1. Ga1 In1 S2 [R3m, rhombohedral], two-dimensional structure, 2-layer stack: PBE+D3(BJ) cleavage energy Ecl 0.3 J m⁻²
2. Cu1 O2 Sn1 [P4mm, tetragonal], two-dimensional structure, 3-layer stack: rev-vdW-DF2 (remark: doubtful) cleavage energy Ecl 0.3 J m⁻²
3. Se4 Sn1 Ti1 [C2/m, monoclinic], two-dimensional structure, 2-layer stack: rev-vdW-DF2 (remark: doubtful) cleavage energy Ecl 0.3 J m⁻²
4. In2 S1 Se1 [P6₃mc, hexagonal], two-dimensional structure, 2-layer stack: PET-OMat-S+D3(BJ) (machine-learned potential) cleavage energy Ecl 0.3 J m⁻²
5. Br3 I5 Mg4 [Cm, monoclinic], two-dimensional structure, number of layers: 1: PBE+D3(BJ) cleavage energy Ecl 0.2 J m⁻²
6. Nb2 O5 [P2₁/m, monoclinic], two-dimensional structure, 2-layer stack: PBE+D3(BJ) cleavage energy Ecl 0.5 J m⁻²
7. TiSn3S7Se [Cm], sheet, 2 layers: PBE+D3(BJ) cleavage energy Ecl 0.4 J m⁻²
8. PbCdTe2 [R3m], sheet, 3 layers: PET-OMat-S+D3(BJ) (machine-learned potential) cleavage energy Ecl 0.3 J m⁻²